Computed values

| formula | symmetry | method | remark | net spin moment [μB per atom] |
|---|---|---|---|---|
| bismuth uranate | P-3m1 | r²SCAN | - | 0.0 |
| 9R-silicon carbide | R3m | HSE06+D3 | - | 0.0 |
| Ti3Mo3Re | Pnma | r²SCAN | - | 0.0 |
| SrSiN2 | I-42d | r²SCAN | - | 0.0 |
| LiMg4AlV4O10 | P2_1/m | r2SCAN+U | - | 0.0 |
| Hf2SbN2 | C2/m | r²SCAN | - | 0.0 |
| ZnGa2SnN4 | Pc | r²SCAN | - | 0.0 |
| Fe2CrV3O12 | P-1 | r2SCAN+U | - | 0.0 |
| MgAu2I4 | P2/m | r²SCAN | - | 0.0 |
| KNiO2 | C2/m | r2SCAN+U | the magnetic order is undecided | 0.2 |
| AgMoO3 | R-3c | r²SCAN | - | 0.0 |
| ReAl2Si | P4_2/mnm | r2SCAN+rVV10 | - | 0.0 |